crystal & symmetry & system & functional & remark & A_iso(²⁹Si) [MHz] & axial component b of the ²⁹Si hyperfine tensor (A∥ = a + 2b) [MHz] \\
\hline
4H-SiC & P63mc & F on C's site next to Sc on Si's site, 4H polytype, charge -1, spin 1/2, on the hexagonal site of Si and the quasi-cubic site of C, about Cs symmetry, nucleus: Si with 4 C at 1.84 to 1.89 Å, 5.16 Å from the atom with the most spin, mean of 2 alike & r2SCAN on HSE06 geometries & the isotropic part lacks core polarization & -9.81 & -1.07 \\
diamond cubic elemental silicon & - & (Au_Si–Sb_Si) defect complex, charge +1, spin 1/2, about Cs symmetry, nucleus: Si with 4 Si at 2.35 to 2.37 Å, 7.81 Å from the atom with the most spin, mean of 2 alike & PBEsol on HSE06 geometries & the ground state is unsure; the isotropic part lacks core polarization & -9.92 & -2.16 \\
alpha-quartz SiO2 & P3221 & interstitial K, charge 0, spin 1/2, about C1 symmetry, nucleus: Si with 4 O at 1.68 to 1.75 Å, with the most spin & hybrid DFT (HSE06) & this charge is never the stable one; the isotropic part lacks core polarization & -1167 & -43.5 \\